[LAK with a full core hole on r2SCAN geometries] amorphous In-Ga-Zn-O (In:Ga:Zn = 2:1:2), O atom (neighbours Zn at 1.99 Å (which has 4 O), In at 2.18 Å (4 O), In at 2.24 Å (5 O), In at 2.31 Å (6 O)), quenched, defect-free, sample ID 6, 1 eV broadening applied, energy calibrant: measured ZnO peak (remark: not checked against measurements; a learned potential made the glass): σ_peak (O K-edge absorption, 1st of 2 peaks) = 0.97 Mb, O K-edge XANES peak height (absolute cross section, 2nd of 2 peaks) = 0.95 Mb
[rev-vdW-DF2] unmodified rhenium (0001), ordered monolayer of the thiol C8H18S (R-SH → RS* + ½ H2, R = octyl), packing density 3.81 molecules/nm², 1 per supercell (remark: not checked against measurements): monolayer formation energy per molecule from the uncoated substrate and the vapor (negative values favorable) = -2.75 eV, area-normalized reaction energy with respect to the uncoated substrate and the vapor (negative values favorable) = -10.5 eV/nm², Φ_bare = 5.29 eV
[r2SCAN meta-GGA] In₂O₃ with an amorphous structure, O atom (bonded to 4 In; 3.78 Å from the defect) at interstitial H (charge -1; as a hydroxyl; nearest metals In at 2.5 Å, In at 2.6 Å, In at 2.7 Å, In at 2.9 Å and In at 3.0 Å) (remark: such values missed their lab check; a learned potential made the glass; it may ionize in a larger cell; metals trap two of the electrons, and in HSE06 such forms are almost never as stable as charge +1): electric quadrupole coupling constant C_Q of the O-17 nucleus = 2.32 MHz, quadrupole asymmetry parameter η = 0.80
[DD-r2SCAN] cubic Sc₂O₃ (Ia3̄), pair made of a missing O atom and Zr at the Sc position, ground-state configuration in each charge state (remark: not checked against measurements): Ω_rel for q = +1 with EF at the valence-band maximum = 1.6 Å^3, relaxation volume of the defect with charge +1, electron chemical potential at the CBM = 2.9 Å^3, minimum dE_f/dε over defect orientations for biaxial tensile strain in the (001) plane, q = +1, EF at the VBM = -35 meV/%, biaxial strain coefficient of the defect formation energy ((001) plane, tensile positive), highest value over all orientations, charge state +1, Fermi energy at the valence-band edge = -9 meV/%, lowest slope of formation energy vs. tensile strain among defect orientations, uniaxial stress along [110], charge +1, Fermi level at the valence band maximum = -16 meV/%, maximum strain derivative of the defect formation energy over orientations, uniaxial tension along [110], charge state +1, Fermi level at the VBM = 3 meV/%
[RPBE//rev-vdW-DF2] reaction Ru(dmbd)(CO)* → Ru(dmbd)* + CO* on Al/Ru-terminated RuAl(110), dmbd: 2,3-dimethylbutadiene: ETS − EIS, with the adsorbed reactant as initial state = 0.19 eV
[binary-encounter-Bethe (BEB) theory on G0W0 levels//ωB97X-D3(BJ)] gaseous GaFCl2, name: dichlorofluorogallium (remark: not checked against measurements): total electron ionization cross section at 15 eV = 0.777 Å², total electron ionization cross section at 20 eV = 3.00 Å², total electron ionization cross section at 30 eV = 6.09 Å², total electron ionization cross section at 50 eV = 8.86 Å², total electron ionization cross section at 70 eV = 9.65 Å², total electron ionization cross section at 100 eV = 9.67 Å²
[LAK on r2SCAN geometries] amorphous In-Ga-Zn-O (In:Ga:Zn = 2:1:3), O atom (bonded to 1 In, 1 Ga and 1 Zn; 1.76 Å from the defect) at interstitial H (charge -1; as a hydroxyl; nearest metals Zn at 2.4 Å, Ga at 2.4 Å, In at 2.6 Å, In at 2.8 Å and Zn at 3.0 Å) (remark: such values missed their lab check; a learned potential made the glass; metals trap two of the electrons, and in HSE06 such forms are almost never as stable as charge +1): electric quadrupole coupling constant C_Q of the O-17 nucleus = 3.65 MHz
[LC-ωPBE-D3(BJ)/SMD//B3LYP-D4] silicon nitride wet-etch step in which two HF molecules cleave the Si-N bond of the model cluster Si(NHSiH₃)₂F-NHSiH₃ in water, associative alternative to the most favorable pathway found, 1 M etchant as a preformed complex, 3 added explicit waters (remark: this method missed its lab check; ωB97M-V's Si-N barriers are far below those from measured etch rates): activation free energy at 25 °C (largest rise from the reactants or any earlier minimum) = 69.1 kJ/mol
[PBEsol + Boltzmann transport] IrTa (Pmma) (remark: the same calculation in r2SCAN missed its lab check; the phonons aren't converged; the lattice has imaginary phonons at 295 K in one or more functionals): ρph along the a axis at 295 K = 45.5 uOhm cm, ρb(295 K), phonon-limited = 25.2 uOhm cm, ρc(295 K), phonon-limited = 25.6 uOhm cm, orientationally averaged phonon-limited resistivity at 295 K = 29.8 uOhm cm
[r2SCAN+rVV10] uncovered Pt(111) surface, reaction AlMe2* → AlMe* + Me* (further dissociation; following AlMe3 → AlMe2* + Me*; the grafted Al is bonded to three Pt of the surface), surface cell area 1.07 nm² (remark: not checked against measurements; a ligand had already left the adsorbed group, unlike in the equation; its electronic state is in doubt; the initial surface has a lower form; the starting fragment isn't quite the equation's; the starting surface has a lower form): energy of reaction = 0.65 eV, ΔEr to the product at the lowest-energy site found = 0.18 eV
[r2SCAN meta-GGA] a Ge dangling bond (backed by two Si and one Ge) near the interface of SiO2 on relaxed Si0.5Ge0.5(001), 1.4 Å into the Si0.5Ge0.5 from interface 1, total charge 0, reaction: Ge-Cl + H2O → Ge-OH + HCl (remark: one path at one site in one model; an end point may not be fully relaxed; more than one step, with one saddle converged; only H's modes are counted; not checked against measurements): ZPE(TS) − ZPE(initial state), H isotope = -0.123 eV, ZPE correction to the forward barrier (D) = -0.087 eV, change in reverse barrier height due to zero-point energy, H case = -0.013 eV, ΔZPE of the reverse barrier with deuterium = -0.009 eV, change in reaction energy due to zero-point energy, for hydrogen = -0.109 eV, zero-point energy contribution to ΔE of reaction, with deuterium = -0.077 eV
[r2SCAN meta-GGA] bare zinc-blende ZnS(110), recoil ejection of Zn from the surface, kick along the outward normal to the Zn atom, which has 3 Zn-S bonds to the surface and lies 0.56 Å below the highest atom, 1.22 nm² cell at 0 K: mean Zn-S bond length between it and the substrate before the kick = 2.26 angstrom, initial Bader charge of the Zn recoil atom = 0.90 e, mean partial charge from Bader analysis on the sulfur attached to it before momentum transfer = -0.90 e